Crystal, System, Method, Remark, Result
hydroxylated (101) face of α-cristobalite SiO2 with 4.9 OH nm⁻² present as single silanols, "band of the rock of CH3 bonded to Si (mixed with the antisymmetric Si-C stretch of CH3 bonded to Si; the 2nd highest in wavenumber of 3 such; 2 modes per cell) at the reacting site after the step Hf-O-H* + SiMe3(NMe2) → Hf-O-SiMe3* + HNMe2 (earlier: HfCl4 binds at O-H and loses Cl as HCl, then H2O replaces the grafted group's Cl with OH, releasing HCl (three times)), cell area 1.6 nm²", PBEsol, such values missed their lab check in r2SCAN+rVV10; another conformer than in r2SCAN+rVV10; the product may have lower forms, mean harmonic wavenumber weighted by IR intensity 736 1/cm
bilayer of GaSe-type Ga2SeTe (Te-Ga-Ga-Se from the bottom) on SnSe2 in AbC BaaB stacking, "anion positions in capital letters, lowest plane first, strained to remove the lattice mismatch", LDA, "not checked against measurements; rough, as the gap is nearly or fully closed", VBM energy with the top-side vacuum level set to zero -5.318 eV; conduction band minimum relative to the top vacuum level -5.468 eV
Al(CH3CH(CH2)CH3)3 adsorbed on Al/Sc-terminated Al3Sc(111) precovered with 5.4 I per nm², surface cell area 2.03 nm², rev-vdW-DF2, -, Bader net charge Q_ads -0.09 e; adsorption-induced work function change 0.30 eV; maximum harmonic vibrational wavenumber of the adsorbate 3004 1/cm
"4H-SiC(0001), with one OH on each top Si atom", "reaction O-H* + InMe3 → O-InMe2* + CH4 (first ligand exchange), 0.98 nm² supercell", RPBE//r²SCAN+rVV10, r2SCAN+rVV10 missed its lab check on barriers; on the hexagonally stacked one of this polytype's two terraces, "forward barrier from the adsorbed state 0.81 eV; ΔE‡ relative to separated reactants 1.16 eV; back-reaction barrier from the surface-bound products 1.87 eV; largest energy rise from any state to any later state along the reaction coordinate, including product desorption 1.16 eV"